When $\mathrm{F_{i}}$ in BN in F$\bar{4}$3m (in the lowest form on its migration path) is calculated with HSE06 (remark: depends on the cell's size; not checked against measurements), the charge-state +1 relaxation volume, Fermi level pinned to the valence band edge is 10.3 Å³ and the relaxation volume for q = +1, E$_{F}$ at the CBM is 10.8 Å³.
We ran RPBE on $\mathrm{Sc_{Al}}$ in L12 Al$_{3}$Sc (remark: not checked against measurements) and found that its relaxation volume ΔV$_{rel}$ is 12.5 Å³, its (dE_f/dε_∥)_min over orientations, (001) biaxial strain, tension positive is -105 meV/%, its max. slope of formation energy vs. (001) in-plane biaxial tensile strain across orientational variants of the defect is -92 meV/%, its strain derivative of the defect formation energy for uniaxial stress along [100] (tensile strain positive), minimum over defect orientations is -49 meV/% and its strain derivative of the defect formation energy for uniaxial stress along [100] (tensile strain positive), maximum over defect orientations is -38 meV/%.
When $\mathrm{Mg_{Si}}$ in 4H-SiC in P6$_{3}$mc (in its lowest form at each charge) is calculated with HSE06 (remark: not checked against measurements), the charge-state -1 relaxation volume, Fermi level pinned to the valence band edge is 7.8 Å³, the relaxation volume for q = -1, E$_{F}$ at the CBM is 7.4 Å³, the dΔE_f/dε for (001) in-plane biaxial strain (positive in tension), q = -1, ε$_{F}$ = 0 at the VBM is -161 meV/%, the strain sensitivity of the defect formation energy under [100] uniaxial tensile stress, signed minimum over orientations (q = -1, Fermi level at VBM) is -98 meV/% and the formation energy change per unit tensile strain under [100] uniaxial stress, highest value over orientations, q = -1, E$_{F}$ at the valence band maximum is -47 meV/%.
We ran r2SCAN on Ru on Al's site in CuAl in C2/m (the 2d Al site, cell with β = 125°) and found that its defect relaxation volume (240-site supercell) is 2.2 Å³, its minimum interatomic distance between the defect atom and Cu is 2.49 Å and its QTAIM charge of the Ru defect atom is -2.04 e.
When a vacancy of Al next to interstitial H in theta-Al2O3 in C2/m (in its lowest form at each charge) is calculated with HSE06 (remark: not checked against measurements), the charge-state -2 relaxation volume, Fermi level pinned to the valence band edge is -1.5 Å³, the relaxation volume for q = -2, E$_{F}$ at the CBM is -16.0 Å³, the dΔE_f/dε for (001) in-plane biaxial strain (positive in tension), q = -2, ε$_{F}$ = 0 at the VBM is 212 meV/% and the first derivative of the defect formation energy with respect to tensile strain, [100] uniaxial stress, q = -2, Fermi level pinned at the top of the valence band is -38 meV/%.
When $\mathrm{Ir_{i}}$ in beta-Si$_{3}$N$_{4}$ (in its lowest form at each charge) is calculated with DD-r²SCAN (remark: not checked against measurements), the charge-state -1 relaxation volume, Fermi level pinned to the valence band edge is 4.7 Å³, the relaxation volume for q = -1, E$_{F}$ at the CBM is 2.4 Å³, the dΔE_f/dε for (001) in-plane biaxial strain (positive in tension), q = -1, ε$_{F}$ = 0 at the VBM is -54 meV/%, the strain sensitivity of the defect formation energy under [100] uniaxial tensile stress, signed minimum over orientations (q = -1, Fermi level at VBM) is -164 meV/% and the formation energy change per unit tensile strain under [100] uniaxial stress, highest value over orientations, q = -1, E$_{F}$ at the valence band maximum is 113 meV/%.
When $\mathrm{Os_{Mg}}$ in MgO (in its lowest form at each charge) is calculated with DD-r²SCAN (remark: not checked against measurements), the relaxation volume of the defect with charge 0 is 2.3 Å³, the slope of the defect formation energy versus biaxial strain in the (001) plane (tensile positive) for charge state 0 is -37 meV/% and the strain derivative of the defect formation energy under uniaxial tension along [110], charge state 0 is -17 meV/%.
When $\mathrm{Li_{i}}$ in sinoite (Si$_{2}$N$_{2}$O) (in the lowest form on its migration path) is calculated with HSE06 (remark: not checked against measurements), the charge-state +1 relaxation volume, Fermi level pinned to the valence band edge is -6.9 Å³ and the relaxation volume for q = +1, E$_{F}$ at the CBM is 2.4 Å³.
We ran DD-r²SCAN on the $\mathrm{N_{C}}$-$\mathrm{C_{i}}$ associate in cubic diamond (C) (in its lowest form at each charge) and found that its charge-state +1 relaxation volume, Fermi level pinned to the valence band edge is 9.8 Å³, its relaxation volume for q = +1, E$_{F}$ at the CBM is 10.6 Å³, its lowest (most negative or least positive) strain derivative of the formation energy among defect orientations, (001) biaxial tension, charge state +1, Fermi level at the valence band maximum is -732 meV/%, its max. slope of formation energy vs. (001) biaxial tensile strain across orientational variants of the defect, q = +1, E$_{F}$ = VBM is -161 meV/%, its strain sensitivity of the defect formation energy under [110] uniaxial tensile stress, signed minimum over orientations (q = +1, Fermi level at VBM) is -362 meV/% and its formation energy change per unit tensile strain under [110] uniaxial stress, highest value over orientations, q = +1, E$_{F}$ at the valence band maximum is -61 meV/%.
We ran r2SCAN on the $\mathrm{C_{Si}}$-$\mathrm{Cu_{i}}$ associate in quartz (SiO$_{2}$) in P3$_{2}$21 (in its lowest form at each charge) (remark: not checked against measurements) and found that its charge-state +2 relaxation volume, Fermi level pinned to the valence band edge is -10.0 Å³ and its relaxation volume for q = +2, E$_{F}$ at the CBM is 19.8 Å³.
When the $\mathrm{W_{In}}$-$\mathrm{V_{Ga}}$ associate in InGaZnO$_{4}$ in P2/m (with its cations ordered, in its lowest form at each charge) is calculated with DD-r²SCAN (remark: not checked against measurements), the charge-state +2 relaxation volume, Fermi level pinned to the valence band edge is 5.2 Å³ and the relaxation volume for q = +2, E$_{F}$ at the CBM is 12.6 Å³.
We ran RPBE on Ga on Co's site in B20 CoSi in P213 (remark: not checked against measurements) and found that its relaxation volume ΔV$_{rel}$ is 7.9 Å³, its dE_f/dε for biaxial strain in the (001) plane, tension positive is -123 meV/% and its strain derivative of the defect formation energy under uniaxial tension along [100] is -44 meV/%.
We ran DD-r²SCAN on Rh on Hf's site in monoclinic HfO2 in P21/c (in its lowest form at each charge) (remark: the spin is unsure; not checked against measurements) and found that its charge-state +1 relaxation volume, Fermi level pinned to the valence band edge is -2.0 Å³ and its relaxation volume for q = +1, E$_{F}$ at the CBM is -0.7 Å³.
We ran DD-r²SCAN on the $\mathrm{B_{Al}}$-$\mathrm{V_{Al}}$ associate in AlN (in its lowest form at each charge) (remark: not checked against measurements) and found that its charge-state -3 relaxation volume, Fermi level pinned to the valence band edge is -3.0 Å³, its relaxation volume for q = -3, E$_{F}$ at the CBM is -24.0 Å³, its dΔE_f/dε for (001) in-plane biaxial strain (positive in tension), q = -3, ε$_{F}$ = 0 at the VBM is -360 meV/%, its strain sensitivity of the defect formation energy under [100] uniaxial tensile stress, signed minimum over orientations (q = -3, Fermi level at VBM) is -169 meV/% and its formation energy change per unit tensile strain under [100] uniaxial stress, highest value over orientations, q = -3, E$_{F}$ at the valence band maximum is -100 meV/%.
When off-center O_Co in CoSi$_{2}$ in Fm$\bar{3}$m is calculated with r2SCAN, the defect relaxation volume (192-site supercell) is 5.2 Å³, the minimum interatomic distance between the defect atom and Si is 1.72 Å, the off-centre displacement of the O defect atom from its site is 1.00 Å and the QTAIM charge of the O defect atom is -1.68 e.
We ran DD-r²SCAN on the $\mathrm{Ga_{Si}}$-$\mathrm{In_{Si}}$ associate in Si (in its lowest form at each charge) and found that its relaxation volume of the defect with charge 0 is 15.3 Å³, its slope of the defect formation energy versus biaxial strain in the (001) plane (tensile positive) for charge state 0 is -120 meV/%, its strain derivative of the defect formation energy for uniaxial stress along [110] (tensile strain positive), charge state 0, minimum over defect orientations is -104 meV/% and its maximum ∂E$_{form}$/∂ε over orientations, uniaxial tension along [110] with lateral relaxation, charge state 0 is -8 meV/%.